Simulation summary

[rev-vdW-DF2] Ni(acac)2 adsorbed on Ni/Si-terminated NiSi(111), acac: acetylacetonate (remark: an adsorbed state has a lower form, perhaps behind a barrier): change in zero-point vibrational energy (ZPVE) upon adsorption = -0.02 eV, net Bader charge of the adsorbate = -1.59 e, adsorption-induced work function shift Δφ for a surface area of 1.54 nm² per adsorbate = -1.04 eV, highest harmonic vibrational frequency of the adsorbate = 3115 cm⁻¹
[rev-vdW-DF2] CH₃CHCH₂(ads) on Al-terminated CuAl₂(001), θ phase: change in zero-point vibrational energy (ZPVE) upon adsorption = 0.01 eV, net Bader charge of the adsorbate = -1.36 e, adsorption-induced work function shift Δφ for a surface area of 1.46 nm² per adsorbate = -0.01 eV, highest harmonic vibrational frequency of the adsorbate = 2976 cm⁻¹
[rev-vdW-DF2] HCHO adsorbate on Cu(111): change in zero-point vibrational energy (ZPVE) upon adsorption = 0.05 eV, net Bader charge of the adsorbate = -0.46 e, adsorption-induced work function shift Δφ for a surface area of 0.9 nm² per adsorbate = -0.28 eV, highest harmonic vibrational frequency of the adsorbate = 3021 cm⁻¹
[rev-vdW-DF2] CH₂CHCCH on a tetragonal MoSi₂(110) surface terminated by both Mo and Si atoms: change in zero-point vibrational energy (ZPVE) upon adsorption = 0.11 eV, net Bader charge of the adsorbate = -1.83 e, adsorption-induced work function shift Δφ for a surface area of 1.25 nm² per adsorbate = -0.17 eV, highest harmonic vibrational frequency of the adsorbate = 3107 cm⁻¹
[rev-vdW-DF2] CH₃CH₂CH₂CH₃ adsorbate on Ir(211): change in zero-point vibrational energy (ZPVE) upon adsorption = -0.08 eV, net Bader charge of the adsorbate = 0.08 e, adsorption-induced work function shift Δφ for a surface area of 1.09 nm² per adsorbate = -0.65 eV, highest harmonic vibrational frequency of the adsorbate = 3027 cm⁻¹
[rev-vdW-DF2] SiCl(CH₃)₃ adsorbate on W(110): change in zero-point vibrational energy (ZPVE) upon adsorption = 0 eV, net Bader charge of the adsorbate = -0.04 e, adsorption-induced work function shift Δφ for a surface area of 1.14 nm² per adsorbate = -1.15 eV, highest harmonic vibrational frequency of the adsorbate = 3032 cm⁻¹
[rev-vdW-DF2] SiH3F adsorbed on Si-terminated IrSi(011) (axes b < a < c) (remark: some starts fell apart, so it may be short-lived): change in zero-point vibrational energy (ZPVE) upon adsorption = 0.01 eV, net Bader charge of the adsorbate = -0.02 e, adsorption-induced work function shift Δφ for a surface area of 1.57 nm² per adsorbate = 0.14 eV, highest harmonic vibrational frequency of the adsorbate = 2198 cm⁻¹
[rev-vdW-DF2] H₂O adsorbate on Rh(211): change in zero-point vibrational energy (ZPVE) upon adsorption = 0.07 eV, net Bader charge of the adsorbate = 0.05 e, adsorption-induced work function shift Δφ for a surface area of 1.07 nm² per adsorbate = -0.15 eV, highest harmonic vibrational frequency of the adsorbate = 3570 cm⁻¹
[rev-vdW-DF2] (110)-oriented IrAl with Al(N(CH₃)₂)2F adsorbed on its Al/Ir-terminated surface: change in zero-point vibrational energy (ZPVE) upon adsorption = 0.06 eV, net Bader charge of the adsorbate = -0.24 e, adsorption-induced work function shift Δφ for a surface area of 1.02 nm² per adsorbate = -0.59 eV, highest harmonic vibrational frequency of the adsorbate = 2999 cm⁻¹
[rev-vdW-DF2] MoOF4 adsorbed on Mo(111) (remark: some starts fell apart, so it may be short-lived): change in zero-point vibrational energy (ZPVE) upon adsorption = -0.01 eV, net Bader charge of the adsorbate = -2.07 e, adsorption-induced work function shift Δφ for a surface area of 1.2 nm² per adsorbate = 0.97 eV, highest harmonic vibrational frequency of the adsorbate = 590 cm⁻¹
[rev-vdW-DF2] CH3C(CH2)OH adsorbed on Ru(10-15): change in zero-point vibrational energy (ZPVE) upon adsorption = 0.01 eV, net Bader charge of the adsorbate = -0.16 e, adsorption-induced work function shift Δφ for a surface area of 1.35 nm² per adsorbate = -0.39 eV, highest harmonic vibrational frequency of the adsorbate = 3464 cm⁻¹
[rev-vdW-DF2] TiBr4 adsorbed on Al-terminated Al3Ti(110) (remark: the program warned about an electronic state): change in zero-point vibrational energy (ZPVE) upon adsorption = 0.01 eV, net Bader charge of the adsorbate = -1.59 e, adsorption-induced work function shift Δφ for a surface area of 1.4 nm² per adsorbate = 0.29 eV, highest harmonic vibrational frequency of the adsorbate = 240 cm⁻¹
[rev-vdW-DF2] surface-bound CH₃I on silicon-terminated C54-TiSi₂(111): change in zero-point vibrational energy (ZPVE) upon adsorption = 0.01 eV, net Bader charge of the adsorbate = 0.00 e, adsorption-induced work function shift Δφ for a surface area of 1.36 nm² per adsorbate = -0.45 eV, highest harmonic vibrational frequency of the adsorbate = 3106 cm⁻¹
[rev-vdW-DF2] SiH₃N(C(CH₃)(NCH₃))(CH₃)/Si-terminated CoSi₂(111): change in zero-point vibrational energy (ZPVE) upon adsorption = 0.05 eV, net Bader charge of the adsorbate = -0.11 e, adsorption-induced work function shift Δφ for a surface area of 1.12 nm² per adsorbate = -1.53 eV, highest harmonic vibrational frequency of the adsorbate = 3064 cm⁻¹
[rev-vdW-DF2] CH₄/HfSi(210) adsorption system (Si-terminated surface, crystal axes chosen so that b < c < a): change in zero-point vibrational energy (ZPVE) upon adsorption = 0.04 eV, net Bader charge of the adsorbate = -0.03 e, adsorption-induced work function shift Δφ for a surface area of 1.07 nm² per adsorbate = -0.35 eV, highest harmonic vibrational frequency of the adsorbate = 3079 cm⁻¹
[rev-vdW-DF2] cyclo[C(CH3)CH2CH2CH2CH] adsorbed on Si-terminated PtSi(011) (axes b < a < c): change in zero-point vibrational energy (ZPVE) upon adsorption = 0.04 eV, net Bader charge of the adsorbate = -1.08 e, adsorption-induced work function shift Δφ for a surface area of 1.58 nm² per adsorbate = -0.44 eV, highest harmonic vibrational frequency of the adsorbate = 2991 cm⁻¹
[rev-vdW-DF2] SiI4 adsorbed on Si-terminated tetragonal WSi2(112) (remark: a pose with a barely broken bond is lower; some starts fell apart, so it may be short-lived): change in zero-point vibrational energy (ZPVE) upon adsorption = 0.01 eV, net Bader charge of the adsorbate = -0.06 e, adsorption-induced work function shift Δφ for a surface area of 1.24 nm² per adsorbate = -0.13 eV, highest harmonic vibrational frequency of the adsorbate = 385 cm⁻¹
[rev-vdW-DF2] SiI3OC(CH3)(CHC(CH3)(O)) adsorbed on Co/Si-terminated CoSi(100) (remark: a lower, chelated state may have been missed): change in zero-point vibrational energy (ZPVE) upon adsorption = -0.05 eV, net Bader charge of the adsorbate = -0.85 e, adsorption-induced work function shift Δφ for a surface area of 1.56 nm² per adsorbate = -0.60 eV, highest harmonic vibrational frequency of the adsorbate = 3070 cm⁻¹
[rev-vdW-DF2] CH₄ adsorbed on the (101̄2) facet of NbSi₂ with Si as the terminating layer: change in zero-point vibrational energy (ZPVE) upon adsorption = 0.02 eV, net Bader charge of the adsorbate = -0.02 e, adsorption-induced work function shift Δφ for a surface area of 1.53 nm² per adsorbate = -0.02 eV, highest harmonic vibrational frequency of the adsorbate = 3056 cm⁻¹
[rev-vdW-DF2] CH₃F on Al/Rh-terminated RhAl(110): change in zero-point vibrational energy (ZPVE) upon adsorption = 0.02 eV, net Bader charge of the adsorbate = -0.09 e, adsorption-induced work function shift Δφ for a surface area of 1.01 nm² per adsorbate = -0.68 eV, highest harmonic vibrational frequency of the adsorbate = 3072 cm⁻¹
[rev-vdW-DF2] CH₃Cl on Al/Ni-terminated NiAl(110): change in zero-point vibrational energy (ZPVE) upon adsorption = 0.02 eV, net Bader charge of the adsorbate = -0.04 e, adsorption-induced work function shift Δφ for a surface area of 0.94 nm² per adsorbate = -0.61 eV, highest harmonic vibrational frequency of the adsorbate = 3086 cm⁻¹
[rev-vdW-DF2] SiCl(CH3)3 adsorbed on Ni(111): change in zero-point vibrational energy (ZPVE) upon adsorption = 0 eV, net Bader charge of the adsorbate = 0.01 e, adsorption-induced work function shift Δφ for a surface area of 0.85 nm² per adsorbate = -1.34 eV, highest harmonic vibrational frequency of the adsorbate = 3031 cm⁻¹
[rev-vdW-DF2] CoCp2 adsorbed on Co(0001): change in zero-point vibrational energy (ZPVE) upon adsorption = 0.08 eV, net Bader charge of the adsorbate = 0.36 e, adsorption-induced work function shift Δφ for a surface area of 1.33 nm² per adsorbate = -1.78 eV, highest harmonic vibrational frequency of the adsorbate = 3159 cm⁻¹